At the DFT (r2SCAN) level, Ca₃Ni₆P₅ in Pmmn, orthorhombic shows a ΔEf of -0.86 eV per atom. At the DFT (r2SCAN) level, the 193Ir Mössbauer resonance in Fe₂IrRh in P4/mmm, tetragonal shows an Ir Mössbauer isomer shift with respect to iridium metal of 0.27 mm/s.